DFT results

According to r2SCAN on HSE06 geometries, Ge replacing Zr next to Nb replacing Zr in baddeleyite (zirconium oxide) (charge -2, spin 1/2, about C1 symmetry, nucleus: O with 1 Nb at 2.02 Å and 2 Zr at 2.11 to 2.16 Å, 2.02 Å from the atom with the most spin) (remark: the sign means little, as η is near 1) has an oxygen-17 quadrupole coupling constant (QCC) of 1.56 MHz.